NbAsO4 [Pna21, orthorhombic]; r2SCAN shifted to the HSE06 gap; refractive index at long wavelengths 2.20; electronic permittivity 4.83; refractive index at 589 nm 2.28; birefringence at long wavelengths 0.109; birefringence at 589 nm 0.116; Abbe number 21
Cs2TlAcBr6 [P21/c]; r2SCAN+rVV10; mean Bader basin volume (Cs) 40.5 Å³; mean Bader basin volume (Tl) 32.4 Å³; mean Bader basin volume (Ac) 25.3 Å³; mean Bader basin volume (Br) 45.0 Å³
EuLuSi4N7 [P63mc], 151Eu Mössbauer spectrum; r2SCAN; isomer shift against EuF3 (Eu) -14.3 mm/s; quadrupole coupling (Eu) 0.26 mm/s; field gradient Vzz (Eu) 0.20 ×10²¹ V/m²; field gradient's asymmetry (Eu) 0.00
SrSiP2 [C2/c, monoclinic]; r2SCAN; electron mass (at 2° from a) 0.31 m_e; electron mass (along b) 0.32 m_e; electron mass (at 2° from the normal to the ab plane) 0.90 m_e
C26H34N4O6S2 [P-1, triclinic]; HSE06; calculated least direct gap 4.26 eV; calculated band gap with spin-orbit coupling 4.26 eV
TaPd5Ag2 [I4/mmm, tetragonal]; r2SCAN; states at Fermi level with spin-orbit coupling 0.34 per eV per atom
Eu4P2I3 [P-3m1]; r2SCAN+rVV10; states at the Fermi level 1.32 per eV per atom
Zr2Fe3Ga4 [Fmmm, orthorhombic]; r2SCAN; site moments (Zr) -0.43 μB; site moments (Ga) -0.04 μB
NaFe3(SO4)2(OH)6 [C2, monoclinic]; r2SCAN+U; field gradient Vzz (Na) -0.70 ×10²¹ V/m²; field gradient's asymmetry (Na) 0.03; quadrupole coupling size (Na) 1.75 MHz; highest NQR line (Na) 0.876 MHz; field gradient Vzz (S) -1.55 ×10²¹ V/m²; field gradient's asymmetry (S) 0.01
Ca3Ag8Zn [R3m, rhombohedral]; r2SCAN; field gradient Vzz (Zn) -0.41 ×10²¹ V/m²; field gradient's asymmetry (Zn) 0.00; quadrupole coupling size (Zn) 1.22 MHz; highest NQR line (Zn) 0.365 MHz
SrMgZn [P-62m]; r2SCAN; resistivity times mean free path along worst axis 20.0 ×10⁻¹⁶ Ω m²; spin polarisation of current 2 %
trigonal K3ErV2O8; r2SCAN; bulk modulus 51 GPa
V5Rh4Ir [P4/mmm, tetragonal]; r2SCAN; calculated band gap 0.00 eV
Ti3Cu4Sn4 [Immm, orthorhombic]; r2SCAN; magnetisation 0.11 T; spin polarisation at Fermi level 4 %
Na3NdEr2Te6 [C2/m, monoclinic]; HSE06 (remark: 4f levels left out); calculated least direct gap 2.41 eV; calculated band gap with spin-orbit coupling 1.47 eV; calculated least direct gap with spin-orbit coupling 2.28 eV
Pb2Mo(PO4)(P2O7) [P21/c, monoclinic]; HSE06; sizes of the largest moments within atomic spheres (Mo) 1.75 μB